compound & symmetry & case & method & result & experimental value \\
\hline
AlNbO4 & C2/c & - & DFT (PBEsol) & density 5.420 g/cm³; mean distance to the nearest neighbour 1.854 Å; lattice constant a 6.269 Å; lattice constant b 10.06 Å; lattice constant c 4.703 Å; β of the conventional cell 130.6 ° & - \\
hcp Ag & P63/mmc & initial structure: hcp & DFT (PBEsol) & density of states within about 0.2 eV of the Fermi level 0.280 states/eV per atom; mean Fermi velocity 13.34 10⁵ m/s; Drude plasma energy (mean over directions) 9.098 eV; Drude plasma energy (in the basal plane) 9.117 eV; Drude plasma energy (along c) 9.060 eV; resistivity times mean free path, ρλ (mean over directions) 8.187 10⁻¹⁶ Ω m² & Ag (Fm-3m): plasma energy 9.1 eV (Drude model parameter), plasma energy 9.2 eV (Drude fit with constant interband permittivity), plasma energy 9.2 eV (optical constants) \\